Calculated properties

r2SCAN with HSE06 band edges run on PtSi on a Ga2AsSb(001) substrate (remark: this method failed a lab check: a barrier's change between two contacts on one III–V crystal; this method failed a lab check: a barrier's change between two nitrides or other such compounds on Si or Ge) finished: electron barrier = 0.17 eV, hole barrier = 0.24 eV
r2SCAN with hybrid band edges run on film of Sc2O3 on single-layer MoS2 (remark: a learned potential made the glass; this method failed its lab check) finished: electron barrier = 2.742 eV, hole barrier = 0.947 eV
r2SCAN with HSE06 band edges run on LaRh2 on a H-terminated diamond(100) substrate (remark: this method failed its lab check) finished: electron barrier = 3.15 eV, hole barrier = 2.14 eV
r2SCAN+rVV10 with HSE06 band edges run on cubic ZrN(100)/polar orthorhombic ZrO2(100) interface (remark: this method failed a lab check: a barrier's change between two metals on one substrate) finished: electron barrier = 0.96 eV, hole barrier = 4.54 eV
r2SCAN+rVV10 with HSE06 band edges run on single-layer SnO on a TaN(110) electrode (remark: the sheet didn't stay whole; this method failed a lab check: a barrier's change between two contacts, against spectra) finished: electron barrier = 1.797 eV, hole barrier = 2.192 eV
r2SCAN+rVV10 with HSE06 band edges run on C11b TaNi2(001)/orthorhombic Ba3P4(100) interface (remark: this method failed a lab check: a barrier's change between two metals on one substrate) finished: electron barrier = 0.31 eV, hole barrier = 0.76 eV
r2SCAN with HSE06 band edges run on Mo on an AlGaN2(000-1) substrate (remark: this method failed its lab check) finished: electron barrier = 1.91 eV, hole barrier = 2.27 eV
r2SCAN+rVV10 with HSE06 band edges run on Pnma Cr3C2(001) on Pbcn CaNb2O6(100) (remark: this method failed a lab check: a barrier's change between two metals on one substrate) finished: electron barrier = 1.01 eV, hole barrier = 4.27 eV
r2SCAN+rVV10 with HSE06 band edges run on rhombohedral Pd20Te7(01-12)/orthorhombic perovskite BaTiO3(100) interface (remark: this method failed a lab check: a barrier's change between two metals on one substrate) finished: electron barrier = 0.50 eV, hole barrier = 3.02 eV
r2SCAN+rVV10 with HSE06 band edges run on P6/mmm TaB2(0001) on Fddd RuGa2(001) (remark: this method failed a lab check: a barrier's change between two metals on one substrate) finished: electron barrier = 0.65 eV, hole barrier = -0.06 eV
r2SCAN+rVV10 with HSE06 band edges run on Im-3m Nb(110) on F-43m CdS(110) (remark: this method failed a lab check: a barrier's change between two metals on one substrate) finished: electron barrier = -0.16 eV, hole barrier = 2.27 eV
r2SCAN with HSE06 band edges run on Ag on a ZnSe(110) substrate (remark: this method failed a lab check: a barrier's change between two contacts on one III–V crystal; this method failed a lab check: a barrier's change between two nitrides or other such compounds on Si or Ge) finished: electron barrier = 1.09 eV, hole barrier = 1.20 eV [experiment: Ag on ZnSe: Schottky barrier for electrons = 1.21 eV (300 K, n-type, highest reported value)]
r2SCAN with HSE06 band edges run on ScNi2 on an AlGaN2(10-10) substrate (remark: this method failed its lab check) finished: electron barrier = 2.10 eV, hole barrier = 2.08 eV
r2SCAN with hybrid band edges run on amorphous Y2O3 on SiGe3 (remark: a learned potential made the glass; this method failed its lab check) finished: electron barrier = 2.271 eV, hole barrier = 2.374 eV
r2SCAN with HSE06 band edges run on HfSi2 on a Si(100) substrate, with Bi segregation (remark: this method failed its lab check) finished: electron barrier = 0.20 eV, hole barrier = 0.92 eV
r2SCAN+rVV10 with HSE06 band edges run on monolayer TiS3 on RhTe2 (remark: this method failed a lab check: a barrier's change between two contacts, against spectra) finished: electron barrier = 0.507 eV, hole barrier = 0.608 eV